1. Cs5H3F2 (C2/m, no. 12): DFT-LDA volume 26.1 Å³ per atom
2. Mg2ScPd2 intermetallic (C2/m, no. 12): HSE12 lowest optical phonon at the zone centre (negative if imaginary) 86.65 cm⁻¹
3. CdMg3ZnS2Te3 (Cm, no. 8), (001)-plane biaxial strain: -2.4%: DFT (PBEsol) lowest optical phonon at the zone centre (negative if imaginary) 34.49 cm⁻¹
4. Ti3WIr2 intermetallic (P4/mmm, no. 123): DFT (r2SCAN) resistivity times mean free path, ρλ (along c) 28.44 10⁻¹⁶ Ω m²
5. HfPd3Au2 intermetallic (Cmmm, no. 65): SevenNet-l3i5 (machine-learned potential) lowest optical phonon at the zone centre (negative if imaginary) 74.20 cm⁻¹
6. LaLuCu2O2Te2 (P4mm): DD-PBE0 calculated smallest direct gap 1.968 eV
7. BeMg2Zn2Te5 (R3m), -2.4% uniaxial strain along [1-100]: DFT (r2SCAN) (remark: without LO-TO splitting) highest zone-center phonon 468 cm⁻¹
8. MgHg2S3 (magnesium mercury sulfide) (Cc, no. 9), uniaxial strain ∥ [010]: +3.6%, transverse dimensions constant: DFT (r2SCAN) calculated band gap 0.92 eV